First-principles data

Crystal  System  Theory  Remark  Result
N on Si's site near the interface of pseudomorphic Si0.75Ge0.25 on Si(001)  in the silicon, 0.3 Å away from interface 1  HISS  one site in one model; the same calculation in HSE06 missed its lab check  defect transition level (+1/0) above EV of Si0.75Ge0.25 0.15 eV; defect transition level (0/-1) above EV of Si0.75Ge0.25 0.91 eV
interstitial O near SiO2 on Si-strained Si0.75Ge0.25(001)  in Si0.75Ge0.25, 0.8 Å from interface 2, bonds to 2 Si in charge state 0, to 2 Si in charge state -2  r2SCAN  one site in one model; one charge is only metastable; its rebonding leaves an atom further out short of a bond; the same calculation in HSE06 missed its lab check  defect transition level (0/-1) above EV of Si0.75Ge0.25 4.13 eV; defect transition level (0/-2) above EV of Si0.75Ge0.25 2.10 eV
P_Si–H complex near the interface of HfO2/SiO2 on Si0.75Ge0.25(001) strained to Si  2.1 Å into the Si0.75Ge0.25 from interface 1, its upper (001) face against SiO2  r2SCAN  one site in one model; one charge is only metastable; a lower electronic state wasn't relaxed; includes a wider rearrangement of the stack; its depth differs with its charge; the same calculation in HSE06 missed its lab check  defect transition level (+2/+1) above EV of Si0.75Ge0.25 -0.20 eV; defect transition level (+2/0) above EV of Si0.75Ge0.25 -0.56 eV